First-principles data

Compound	Space group	Case	Functional	Remark	Result
amorphous HfO2 with 6.7 OH per nm²	-	reaction Hf(NMe2)4 → HfC8H24N4(H)* (in which the surface's O-H bond parts, with what it took from the surface in brackets; Hf(NMe2)4 = tetrakis(dimethylamido)hafnium) at a full inhibitor layer of methoxytrimethylsilane (bound by SiMe3(OMe) + H* → SiC3H9* + CH4O; 2.5 per nm²), 1.19 nm² cell, gas at 10 Pa	transition-state theory on HSE06-D3(BJ)//r2SCAN+rVV10	not checked against measurements; a product has no bond to the surface, and might desorb; an unconfirmed saddle; one patch of a glass that a learned potential made; the product can fall back, so it assumes a further step that takes 1 s; with estimated vibrations	log10 of the net rate per site in s⁻¹, ignoring competing reactions (150 °C) -13.2; log10 of the net rate per site in s⁻¹, ignoring competing reactions (250 °C) -14.6; log10 of the net rate per site in s⁻¹, ignoring competing reactions (350 °C) -15.6
NaCl-type MgO with 2 Be substituted for Mg per 16 formula units	-	one quasi-random cell, (001) film clamped to the lattice of VN, space group P1, pseudocubic axes a ≤ b, single domain at 0 K and fixed strain	LDA	not checked against measurements; r2SCAN+rVV10 missed a lab check of how strain shifts anatase's soft mode; r2SCAN+rVV10 misses the rise in permittivity seen in real (Be,Mg)O films	polarization induced by 1 MV/cm (normal to the film, in the softer sense) 0.95 μC/cm²; energy density stored at 1 MV/cm (normal to the film, in the softer sense) 0.47 J/cm³
anion dissociation (IrOCl2⁻ → IrCl2⁻ + O, gas phase)	-	-	ωB97M-V//ωB97X-D3(BJ)	not checked against measurements	dissociation energy at 0 K 3.84 eV
ZnInGaO4	R3m	interstitial Si, in the growth that favours it most, with chemical potentials relative to the elements of -3.15 eV for Si	r2SCAN with HSE06 band edges + a hydrogenic model with r2SCAN's band mass	a lower state may be missing; not checked against measurements	formation energy with Fermi level at valence band top (charge +1) 1.42 eV; formation energy with Fermi level at valence band top (charge 0) 4.42 eV
zinc-blende SiGe	F-43m	interstitial H next to interstitial O, an ordered alloy, charge 0, spin 1/2, about Cs symmetry, nucleus: Si with 1 H at 1.52 Å, 1 O at 1.63 Å and 2 Ge at 2.35 Å, 3.13 Å from the atom with the most spin	PBEsol on HSE06 geometries	this charge is never the stable one	net spin on the atom (in its Voronoi cell) 0.036 electrons
MoO(C6H6)* on Mo(110)	-	-	rev-vdW-DF2	-	shortest bond from adsorbate Mo to surface Mo 2.43 Å; shortest bond from adsorbate C to surface Mo 2.17 Å; shortest bond from adsorbate O to surface Mo 2.10 Å; Mo-C bond length within the adsorbate 2.40 Å; longest C-C bond length within the adsorbate 1.48 Å; Mo-H bond length within the adsorbate 2.03 Å
clean Ru(0001) surface	-	HfCl4 adsorbed on a full inhibitor layer of pyridine (bound by pyridine → pyridine*; 2.5 per nm²), less one molecule per cell,, 1.57 nm² cell, gas at 10 Pa	transition-state theory on optB88-vdW//r2SCAN+rVV10	not checked against measurements; with estimated vibrations	log10 of the equilibrium fractional coverage by the intact molecule, ignoring reactions (250 °C) 0.0
clean W(110) surface	-	reaction [C4H10O3P]H* + Hf(NEtMe)4 → [C4H10O3P]Hf(NEtMe)3* + HNEtMe (Hf(NEtMe)4 = tetrakis(ethylmethylamido)hafnium) at a full inhibitor layer of butylphosphonic acid (bound by BuPO3H2 → PC4H10O3* + ½ H2; 5.4 per nm²), less one molecule per cell,, 1.48 nm² cell	optB88-vdW//r2SCAN+rVV10	not checked against measurements; a higher saddle may lie on the way; an unconfirmed saddle; the reference layer relaxed to a lower form	transition-state energy (relative to the separated reactants) 0.05 eV; activation barrier (from the adsorbed state) 1.02 eV
CH adlayer on Si-terminated TiSi2 (C54) (111)	-	1.36 nm² cell	RPBE//rev-vdW-DF2	not checked against measurements; lies above a mixture of thinner and denser layers in rev-vdW-DF2	mean formation energy per adsorbate (6.6 per nm², against CH4(g) and H2(g)) 1.67 eV
hydrogenated amorphous Si network (H12Si108) in which 10% of the atoms are H	-	reaction Si-Si + H2 → Si-H + H-Si of one molecule with one Si-Si bond, at one 2.36 Å bond picked as typical, with the attacked Si bonded to 4 Si, and the leaving Si to 4 Si at angles of 88°, 102° and 111° to the bond	transition-state theory on r2SCAN+rVV10	not checked against measurements; a learned potential made the glass; other bonds change too; no tunnelling or back reaction	log10 of the prefactor in s⁻¹ (including the zero-point term, 25 °C) 13.6; log10 of the rate constant in s⁻¹ (once the molecule is beside the bond, 400 °C) 1.0; log10 of the prefactor in s⁻¹ (including the zero-point term, 400 °C) 12.6; log10 of the rate constant in s⁻¹ (once the molecule is beside the bond, 900 °C) 5.6; log10 of the prefactor in s⁻¹ (including the zero-point term, 900 °C) 12.3
β-silicon nitride	P6_3/m, #176	Bi_Si defect, net spin 1 μB at charge 0 and 0 μB at charge -1, in a metastable form at charge -1	DD-r2SCAN	one charge is never the lowest (negative U); such values missed their lab check	relaxation energy (charge 0, from the geometry of charge -1) 0.95 eV; Huang Rhys factor (charge 0, from the geometry of charge -1) 40; effective phonon energy (charge 0, along the 0/-1 configuration coordinate) 19 meV; relaxation energy (charge -1, from the geometry of charge 0) 0.90 eV; Huang Rhys factor (charge -1, from the geometry of charge 0) 32; effective phonon energy (charge -1, along the 0/-1 configuration coordinate) 23 meV
polar orthorhombic (Pca21) Hf0.5Zr0.5O2 with Y on 6.25% of the cation sites and compensating vacancies on 1.56% of the O sites	-	stress-free, one quasi-random Hf15Zr15Y2O63 cell	r2SCAN+rVV10	not checked against measurements	theoretical band gap (counting any defect levels) 3.8 eV